- Ba3MgY3Se8 [R-3m], Br substituting for Se (6-fold site), 1 in 16: hybrid DFT (HSE06) DOS within ~0.4 eV of EF 0.227 states/eV per atom
- Nb3CoS6 [P6322, No. 182], Sb substitutional on Nb (site 1 of 2), 1-in-12 replacement: DFT (r2SCAN) (remark: doubtful: a missing or small moment may come from starting with too little spin, or none) cell parameter a 5.823 Å, lattice constant c 11.71 Å
- Pd3Co [P4/mmm, No. 123]: hybrid DFT (HSE06) calculated Eg 0.00 eV
- HgGe2S2 [R-3m, No. 166], P substitutional on S, 1-in-14 replacement: DFT (r2SCAN) calculated width of the largest electronic gap close to EF 0.296 eV, calculated energy gap between occupied and unoccupied states 0.000 eV
- GaPd2LaMg [I-4m2, No. 119], Si substitutional on Ga, 1-in-5 replacement: hybrid DFT (HSE06) substitutional energy 0.15 eV
- NbWS3Te [Pmm2]: hybrid DFT (HSE06) (remark: doubtful: it includes the strain energy of another functional's geometry) formation energy from the elements -0.83 eV atom⁻¹
- Y2NCl3 [Pbcn, No. 60], O substitutional on Cl (3-fold site), 1-in-12 replacement: hybrid DFT (HSE06) substitutional energy 1.00 eV
- Mn2Hg5 [P4/mbm], (100) surface, 9.7 Å film: hybrid DFT (HSE06) vacuum work function 4.01 eV